Computed values

Si(001)-2×1 with all other surface sites capped by H, band of the rock of SiH3 bonded to Ge (4 modes per cell) at the reacting site after the step Si2H6(g) → SiH3* + SiH3* (at the two atoms of one dimer (bare Ge and bare Ge)), cell area 2.4 nm² by rev-vdW-DF2 (remark: not checked against measurements; the product may have lower forms) → per-cell infrared absorption intensity for light polarized normal to the surface 0.7 km/mol